Calculated properties

Within rev-vdW-DF2, the band of the antisymmetric Hf-O stretch of O bonded to two Hf (one mode per cell) at the reacting site after the step O-HfCl3* + H2O → O-HfCl2(OH)* + HCl (earlier: HfCl4 binds at O-H and loses Cl as HCl) on HfO2 (amorphous, surface OH: 6.7 nm⁻²) (slab model with a cell area of 1.2 nm²) (remark: such values missed their lab check in r2SCAN+rVV10; one small patch, and a learned potential made the glass; the product may have lower forms) is found to have a harmonic wavenumber of 778 cm-1.